At the r²SCAN+rVV10 level, an N atom (in BClH3N2; bonded to H, B and N) of the adsorbed product of the step N-BCl2* + N2H4 → N-BCl(NHNH2)* + HCl (earlier: BCl3 binds at N-H and loses Cl as HCl) on (0001) surface of β-Si3N4 with NH2 and NH coverages of 6.0 and 6.0 nm⁻² (areal coverage of 0.67 per square nanometer) (remark: the product may have lower forms) shows a bond length N-H of 1.01 Å, a bond length N-B of 1.41 Å, a bond length N-N of 1.42 Å and a height above the adsorbate-free surface's top heavy atom of 2.3 Å.
At the r²SCAN+rVV10 level, an N atom (bonded to 2 H and C, and to Si of the surface) of intact adsorbed BuNH2 on amorphous SiO2 surface with F at an areal density of 4.1 atoms/nm² (areal coverage of 0.69 per square nanometer) (remark: one small patch, and a learned potential made the glass; the surface is metastable, as it has a lower form) shows a bond length N-H of 1.02 Å, a bond length N-C of 1.50 Å, a bond length N-Si (to the surface) of 1.91 Å and a height above the adsorbate-free surface's top heavy atom of -2.1 Å.